{"formula": "K₂ScHBr₆", "sg": "P1̄", "xc": "r²SCAN+rVV10", "electron density-of-states effective mass [m_0]": 10, "effective conduction band density of states (300 K) [cm⁻³]": 8.3e+20, "splitting between the lowest and second-lowest conduction bands [eV]": 0.03, "m_h [m_0]": 3.6, "hole DOS mass m_dh [m_0]": 7.3, "effective valence band density of states (300 K) [cm⁻³]": 4.9e+20}
{"formula": "CsRb₂CuO₂", "sg": "I4/mmm", "xc": "r²SCAN+rVV10", "electron density-of-states effective mass [m_0]": 0.50, "effective conduction band density of states (300 K) [cm⁻³]": 8.9e+18, "splitting between the lowest and second-lowest conduction bands [eV]": 1.25, "m_h [m_0]": 5.2, "hole DOS mass m_dh [m_0]": 8.2, "effective valence band density of states (300 K) [cm⁻³]": 5.9e+20}
{"formula": "RbPu(SO₄)₂", "sg": "P2/c", "xc": "r2SCAN", "electron density-of-states effective mass [m_0]": 34, "effective conduction band density of states (300 K) [cm⁻³]": 4.9e+21, "energy separation to the next conduction band of the same spin [eV]": 0.03, "hole DOS mass m_dh [m_0]": 27, "effective valence band density of states (300 K) [cm⁻³]": 3.4e+21, "energy separation to the next valence band of the same spin [eV]": 0.18}
{"formula": "Sr₂ZnTiS₅", "sg": "Cmc2₁", "xc": "r2SCAN", "electron density-of-states effective mass [m_0]": 2.5, "effective conduction band density of states (300 K) [cm⁻³]": 1e+20, "splitting between the lowest and second-lowest conduction bands [eV]": 0.00, "m_h [m_0]": 1.1, "hole DOS mass m_dh [m_0]": 1.5, "effective valence band density of states (300 K) [cm⁻³]": 4.8e+19}